iron thiochromite (C2/m, #12), external pressure of 3 GPa; r2SCAN-L; theoretical band gap: 0.00 eV